Calculated properties

rev-vdW-DF2 predicts that the reaction MoO2(acac)2* → MoO2(acac)* + acac* on Mo(321) precovered with 5.4 Al per nm² (1.67 nm² cell, acac: acetylacetonate) (remark: the barrier may be too high, as the path starts above the reactants' lowest state) has a Mo-O distance in the transition state (breaking bond) of 2.60 Å, a magnitude of the transition state's imaginary frequency (rigid slab) of 88 cm-1, a net Bader charge on the adsorbate in the transition state of -3.71 e and a zero-point correction to the forward barrier of 0.00 eV.